Computed values

Cs$_2$In$_3$Br$_9$ [R3m, no. 160] | r²SCAN+rVV10 | calculated smallest direct gap: 2.56 eV
Rh2DySi [#63] | PBE | density ρ: 9.26 g/cm³ | decomposition energy (negative if stable): -11 meV/atom | total DOS at the Fermi energy: 0.44 per eV per atom
CeNiAl [P$\bar{6}$2m, no. 189] | r2SCAN | net spin moment: 0.00 μB/atom
BiRuBr [P6$_3$/m, no. 176] | PBE | density ρ: 7.23 g/cm³ | decomposition energy (negative if stable): 307 meV/atom | cohesive energy per atom: 3.60 eV/atom | total DOS at the Fermi energy: 1.01 per eV per atom
CsInBr$_3$ [Fm$\bar{3}$m, no. 225] | HSEsol | calculated smallest direct gap: 1.92 eV | density ρ: 4.40 g/cm³ | decomposition energy (negative if stable): 31 meV/atom
C14 WBe$_2$, no spin | r2SCAN | G: 185 GPa | Young's modulus (Y): 438 GPa
Cs$_3$CrO$_4$F [I4/mcm, no. 140] | r2SCAN | density ρ: 4.49 g/cm³ | decomposition energy (negative if stable): -7 meV/atom | cohesive energy per atom: 4.30 eV/atom
LiMnCrF$_6$ [P4$_2$nm, no. 102] | r²SCAN+U | maximum altermagnetic splitting ΔE$_{max}$: 0.22 eV | average AM spin splitting: 0.039 eV | altermagnetic (AM) stabilisation energy ΔE = min(E$_{non}$-AM) − min(E$_{AM}$): 0.5 meV per magnetic atom
LuOF [P4/nmm] | r2SCAN | heat of formation: -4.04 eV/atom
ZnRh2Er [#225] | r2SCAN (remark: 4f moments left out) | net spin moment: 0.00 μB/atom
Ba5Zn2Th2O11 [I4/mmm] | r2SCAN | heat of formation: -2.98 eV/atom
Zn$_3$PtS$_4$ [Pm$\bar{3}$m, no. 221] | r2SCAN | net spin moment: 0.00 μB/atom
Rb2MnF6 [Fm-3m] | r2SCAN | r2SCAN saturation magnetization μ_0M_s: 0.23 T
Ni$_5$V$_2$O$_{10}$F$_2$ [P1, no. 1] | r²SCAN+rVV10 | density ρ: 4.91 g/cm³ | cohesive energy per atom: 5.24 eV/atom
cristobalite-type BAsO$_4$ [I$\bar{4}$, no. 82] | HSE06 | calculated bandgap: 6.86 eV
K$_3$TaTe$_4$ [Cmc2$_1$, no. 36] | PBE | density ρ: 4.09 g/cm³ | cohesive energy per atom: 3.34 eV/atom
ZnMn2F6 [P42/mnm] | r2SCAN | cell volume per atom: 12.5 Å3/atom
MnGeP$_2$ chalcopyrite | PBE | net spin moment: 0.00 μB/atom
Li$_2$AgVO$_4$ [I$\bar{4}$2m, no. 121] | HSE06 | calculated smallest direct gap: 3.46 eV
TlBSe$_2$S [Cc, no. 9] | optB86b-vdW | heat of formation: -0.32 eV/atom
Sc2TiZnN [P4/mmm] | r2SCAN | bulk modulus B$_0$: 130 GPa
NaGaTi$_2$O$_6$ [Amm2, no. 38], compare: mixture | PBE | DFT-PBE atomic volume: 12.59 Å3/atom | GGA-PBE formation energy E$_{form}$: -2.537 eV/atom
K$_3$VCl$_5$ [P6$_3$/mcm, no. 193] | r²SCAN+rVV10 | net spin moment: 0.00 μB/atom
Co2P [Pnma] | r2SCAN | heat of formation: -0.40 eV/atom [experimental value: formation enthalpy -0.65 eV/atom (298 K)]